Simulation summary

crystal	space group	case	theory	E_vac − EF [eV]
Ru₂Co₃Ni₂	R3m, no. 160	(112̄0) facet, film thickness 3.8 Å	r2SCAN	4.15
Fe₂Zr₃Si₄	C2/m, no. 12	(010) facet, film thickness 7.8 Å	HISS	4.22
HfTa₂Te₆	C2/m, no. 12	ultrathin sheet, 1L nanosheet	r2SCAN	4.67
LaGa₃	C2/m, no. 12	(001) facet, film thickness 13.9 Å	LDA	4.05
TiTa₂Ru₄Al	-	(110) slab, around 9 angstroms thick, outermost aluminum swapped out for iridium	HSE06	4.78
HfTi₄N₅	I4/mmm, no. 139	(110) facet, film thickness 4.3 Å	TM	2.76
TiNb₃Ga₂	-	(010) slab, approximately 13 Å thick, indexed in the ordered unit cell, with In on the outermost Ga sites	PBEsol	4.48
Mn₄Co₃Ni	P4/mmm, no. 123	(110) facet, film thickness 4.0 Å	HSE06	3.69